[HISS] Si, complex of nitrogen at a substitutional site and a carbon interstitial, total magnetic moment 1 μB for q = 0 and 0 μB for q = -1 (remark: such values missed their lab check): vertical photoionization energy for electron emission from charge state -1 = 0.32 eV, photon energy of vertical emission on hole capture at charge -1, if radiative = 1.10 eV
[r2SCAN+rVV10] amorphous Zr2Al2O7, one H2 molecule, at one cell's lowest site, centred 2.57 Å from the nearest atom of the undisturbed glass, closest contact H to O 2.24 Å, at rest (remark: a learned potential made the glass; for the intact gas, which may also react with the glass): q_Bader(molecule) = -0.01 e, bond length of the molecule = 0.751 Å, maximum host-atom displacement = 0.06 Å, glass strain energy = 0.02 eV